First-principles data

## PbSbTeSeI (P321), scheme: MBD-FI, parts: layers
HSE06 without dispersion (on r2SCAN+rVV10's structures) results
HSE06 exfoliation energy without dispersion correction: -0.7 meV Å⁻²